Calculated properties

compound; case; theory; remark; E_onset(with defect) − E_onset(without defect) for the same atom's O K-edge absorption [eV]; O K-edge absorption centroid shift relative to the same atom without the defect [eV]
low-density amorphous InGaZnO4 (5.53 g/cm³); "O atom (neighbours Zn at 1.95 Å (which has 3 O), Zn at 1.95 Å (4 O), In at 2.08 Å (5 O); 3.38 Å from the defect) at an O vacancy (charge 0; the missing O was bonded to 1 In, 1 Ga and 2 Zn; nearest metals In at 1.9 Å, Zn at 2.0 Å, Zn at 2.2 Å, Ga at 2.3 Å and Zn at 3.6 Å)"; r²SCAN with a full core hole; "such values missed their lab check; a learned potential made the glass"; -1.24; 0.00